DFT results

Compound	Space group	Functional	Electron effective mass [m₀]
SrScAgSSe2	Cmcm	r²SCAN	0.75
Y2VAsO8	I-4m2	mBEEF	2.33